## HfTiSiGeO8 (space group I-4m2)
DFT-PBE results
calculated VBM–CBM gap: 2.70 eV

## InP(110) surface, 16.8-Å-thick slab
DFT-PBE results
surface energy γ: 0.58 J m⁻²
experiment: surface energy = 0.86 J/m² (single crystal, (110) face, indentation bend fracture)